Simulation summary

copper iron rhodium fluoride (CuFeRh₂F₁₂) (P1̄) by DFT (PBE) => magnetic moment 0.44 μB/atom
Ni (Fm-3m) by WC => magnetic moment 0.60 μB/atom [experiment: saturation moment per atom 0.62 μB (fcc)]
TiTaCo8Cu2 (R3m), -3% uniaxial strain along [0001] by DFT (PBEsol) (remark: doubtful) => magnetic moment 0.49 μB/atom
ThCr2Si2-type barium iron arsenide by DFT (PBE) => magnetic moment 0.00 μB/atom
Mg-Mn compound Mg₇Mn (Fm3̄m), with the lattice vectors of Mg₇Ti by WC => magnetic moment 0.46 μB/atom
Fe3Ag3Ga2 (Pmmm) by DFT (r2SCAN) => magnetic moment 1.02 μB/atom
Pd-Fe compound Pd₃Fe (C2/m) by DFT (PBE) => magnetic moment 1.01 μB/atom [experiment: Pd3Fe (Cu3Au type, Pm-3m): saturation moment per atom 1.06 μB (300 K)]
magnesium manganese oxide (MgMnO₂) (R3̄m) by WC (remark: not the ground state) => magnetic moment 1.25 μB/atom
bcc elemental iron, -1% biaxial strain parallel to (001) by DFT (PBE) => magnetic moment 2.17 μB/atom [experiment: unstrained Fe (Im-3m): saturation moment per atom 2.21 μB (total moment, spin plus orbital)]
C2 Co1 N2 S2, ultrathin sheet by hybrid DFT (HSE06) => magnetic moment 0.14 μB/atom
ErGa3 (Pm-3m) by AM05+U => magnetic moment 0.75 μB/atom
scandium vanadium carbide (Sc₅V₂C₇) (Cmmm) by DFT (PBE) => magnetic moment 0.01 μB/atom
neodymium manganese oxide (Nd₂MnO₄) (I4/mmm) by LDA+U (remark: doubtful: the cells may be in different spin or electronic states, so their differences needn't come from the stated change) => magnetic moment 1.36 μB/atom
CoMnAs2 (Pmn21), at 8 GPa by DFT (PBE) => magnetic moment 0.25 μB/atom
triiron silicide (Pm3̄m), with the lattice vectors of Fe₃Ge by DFT (LDA) => magnetic moment 1.43 μB/atom [experiment: unstrained Fe3Si (D0_3, Fm-3m): saturation moment per atom 1.27 μB (6.5 K, bulk, prepared at 800 C)]
Cr1 Ge1 Te3, ultrathin sheet, isotropic in-plane strain of +1.2% by TPSS => magnetic moment 0.60 μB/atom